Calculated properties

formula & space group & system & method & result \\
\hline
PdCrO2 & C2/m & +1.5% biaxial strain in the (001) plane & DFT (PBE) & longest Pd bond length in the first coordination shell 2.025 angstrom; out-of-plane strain ε$_{⊥}$ for the (001) orientation -0.832 % \\
Pt$_{3}$Pd$_{3}$GeSi$_{2}$ & Amm2 & (001) in-plane biaxial strain of -2.4% & DFT (PBEsol) & longest Pd bond length in the first coordination shell 2.841 angstrom; out-of-plane strain ε$_{⊥}$ for the (001) orientation 4.520 % \\
PdCu$_{5}$ & C2/m & (010) in-plane biaxial strain of +1.6% & DFT (PBE) & longest Pd bond length in the first coordination shell 2.687 angstrom; out-of-plane strain ε$_{⊥}$ for the (010) orientation -1.417 % \\
Pd$_{3}$Au$_{3}$Sn$_{2}$ & Pmm2 & - & r2SCAN meta-GGA & longest Pd bond length in the first coordination shell 2.995 angstrom \\
CoPdNi$_{2}$Ge$_{4}$ & Pm & uniaxial strain ε = -1.5% along [100] & DFT (PBEsol) & longest Pd bond length in the first coordination shell 2.842 angstrom; ⟨ε$_{⊥}$⟩ 0.688 % \\
Pd$_{3}$Ni$_{5}$ & Pm & (001) in-plane biaxial strain of -1.2% & DFT (PBEsol) & longest Pd bond length in the first coordination shell 2.807 angstrom; out-of-plane strain ε$_{⊥}$ for the (001) orientation 1.106 % \\
PdNi$_{2}$ & Immm & (010) in-plane biaxial strain of +1% & DFT (PBEsol) & longest Pd bond length in the first coordination shell 2.631 angstrom; out-of-plane strain ε$_{⊥}$ for the (010) orientation -1.426 % \\
Pd3Nb2S8 & Pbam & - & DFT (PBE) & longest Pd bond length in the first coordination shell 2.547 angstrom \\